r2SCAN on r2SCAN+rVV10 geometries run on bare C54-TiSi2(001), surface Si atom (bonded to Si and 4 Ti, and to Ta of the adsorbate; level with the adsorbate-free surface's top heavy atom) beside intact adsorbed Ta(NtBu)(NEt2)3, coverage 0.64 per nm² (remark: the thin slab distorts; the surface is metastable, as it has a lower form; partly dissociated, with a bond stretched by over 18%; at best metastable, as a reacted form is lower; a bond of the surface opens) finished: Bader charge of Si (ground state) = -0.74 e, Bader charge of Si (with the core hole, counting its charge) = -1.21 e
rev-vdW-DF2 run on the reaction NH3* + F* → NH2* + HF* on Si-terminated ZrSi2(021) (axes c < a < b) (remark: not checked against measurements) finished: reaction energy (each species adsorbed separately) = 0.52 eV
ωB97M-V//r2SCAN+rVV10 run on InAs(110) clean surface, reaction Sb2(g) → Sb2* (adsorption of a growth species), surface supercell of 1.57 nm² (remark: not checked against measurements; its electronic state is in doubt) finished: adsorption energy (negative if bound) = -1.53 eV
r2SCAN meta-GGA run on ZnO (space group P63mc), wurtzite structure, in uniaxial strain normal to (11-20), lateral lattice held finished: stiffness of the softest long-wavelength acoustic wave (at 12% tensile strain) = 38.9 GPa, stiffness of the softest long-wavelength acoustic wave (at 18% tensile strain) = 29.1 GPa